DFT results

Compound  Case  Method  Remark  Share of surface-reflected electrons that conserve k∥  Electron band-switching probability on reflection
fluorite-structured AuAl₂(110) with one oxygen adatom in each surface cell  153 Å² surface cell  r2SCAN  not checked against measurements; the bare face reconstructs in this cell  0.74  0.23